Simulation summary

1. Zr4PN3 [Pm-3m]: PET-OMAD-S (machine-learned potential) transverse acoustic velocity v_T in polycrystalline form 3.936 km s⁻¹, Θ_D (elastic) 548.7 K